Calculated properties

rev-vdW-DF2 gives solid Mn(hfac)2(C3H6O)2 (C3H6O has SMILES CC(C)=O) (molecular crystal, space group Cc, an ordered model of a disordered crystal) a mean bond length ⟨d(Mn–O)⟩ of 2.146 Å, a minimum intermolecular F–F distance of 2.65 Å, an intermolecular d_min(O···H) of 2.52 Å, an intermolecular d_min(F···H) of 2.51 Å and an intermolecular d_min(Mn···F) of 4.25 Å.